Crystal  Method  Remark  Interfacial energy of the grain boundary [J/m2]
the Σ33 (225)[1-10] symmetric tilt grain boundary in bcc Mo  PBEsol  the same calculation in r2SCAN missed its lab check  1.716